- B2PSb(11-20) surface (space group P3m1, No. 156), 3.5 Å slab: HSE03 computed band gap 1.31 eV
- vacancy-ordered double perovskite Cs2PbCl6(111) surface, 18.8 Å slab: PBE0@PBE computed band gap 3.36 eV
- Nb2VCN2(001) surface (space group I4/mmm, No. 139), 20.0 Å slab: GGA-PBEsol computed band gap 0.00 eV
- epsilon-CoSi(001) surface, 8.8 Å slab: r²SCAN computed band gap 0.00 eV